Ti diffusion along the Σ7 (21-30)[0001] symmetric tilt grain boundary in hcp Ru / DFT-r2SCAN (remark: this method missed its lab check; may depend on the cell's width) / migration barrier of the Ti interstitial or interstitialcy (along [0001]): 1.64 eV / migration barrier of the Ti interstitial or interstitialcy (along [4-510]): 3.91 eV